According to PBEsol, Y2Pt [Pnma] (ε_biax = +2% in the (100) plane) has a density of states within about 0.4 eV of the Fermi level of 0.931 states/eV per atom, an energy relative to the unstrained cell of 6.374 meV/atom and a mean in-plane stress, positive in tension of 2.248 GPa.
At the LDA level, Mo4S5Se2Te [P3m1] (remark: doubtful: it includes the strain energy of another functional's geometry) shows an energy of formation of -0.90 eV per atom.
At the MS1 level, FeAlGe [I4mm] shows an energy of formation of -0.22 eV per atom.
According to PET-OMat-S (machine-learned potential), Sr2Pt3Sb4 [P-4m2] (remark: without LO-TO splitting) has a top optical phonon of 178 cm⁻¹.
At the PBEsol level, α-SrSiO3 [C2/c] (+1.2% strain applied along the [010] axis) shows an energy relative to the unstrained cell of 0.437 meV/atom and a uniaxial stress, positive in tension of 0.959 GPa.
At the PBEsol level, AuSnSb [P213] (ε_biax = +3% in the (001) plane) shows a density of states within about 0.4 eV of the Fermi level of 0.431 states/eV per atom, an energy relative to the unstrained cell of 17.49 meV/atom and a mean in-plane stress, positive in tension of 2.998 GPa.
According to HSE06, Ag4Cd2SiGeS8 [Pm] (ε_biax = +1% in the (001) plane) has a longest distance from Si to its first shell of neighbours of 2.146 Å and a strain normal to the (001) plane of -1.074 %.
According to PBEsol, Ni7Cd [Fm-3m] (constrained to the Ni7Zn lattice) has a bulk modulus of 279 GPa.
According to r2SCAN, NiPd5 [C2/m] has a volume of 14.4 Å³ per atom.
At the PET-OMat-S (machine-learned potential) level, Pd2Te3 [R-3m] (remark: doubtful: it includes the strain energy of another functional's geometry) shows an energy of formation of -0.33 eV per atom.
According to PBEsol, Zr3NbTi2Ge4 [Amm2] has a computed band gap of 0.00 eV.
According to PBEsol, GaAlPSb [P3m1] has a shear modulus (Hill average) of 32.81 GPa, a Young's modulus (Hill average) of 83.66 GPa, an elastic constant C11 of 104.3 GPa, an elastic constant C12 of 41.45 GPa, an elastic constant C13 of 31.63 GPa and an elastic constant C33 of 142.1 GPa.